Task: estimate the RPBE result for adsorbed HI on bare W(110) (molecularly adsorbed at 0.88 per nm²) (remark: at best metastable, as a reacted form is lower in r2SCAN+rVV10).
Answer: minimum I-W distance between adsorbate I and surface W 2.87 angstrom

Q: What does r²SCAN+rVV10 give for EtI adsorbed on bare monoclinic WO3(001) (molecularly adsorbed at 0.92 per nm²)?
A: The minimum I-W distance between adsorbate I and surface W is 3.23 angstrom, the largest change in iodine-carbon bond length on adsorption is 0.009 angstrom, the largest change in carbon-hydrogen bond length on adsorption is -0.006 angstrom and the largest C-C bond length change, adsorbed minus free molecule is -0.002 angstrom.